First-principles data

Task: estimate the ωB97M-V/SMD//B3LYP-D4 with 12 explicit outer waters result for aqueous [VF3(OH)(H2O)2] (octahedral, doublet) (remark: a species often fell apart among outer waters).
Answer: total intrinsic atomic orbital charge on the outer waters 0.27 e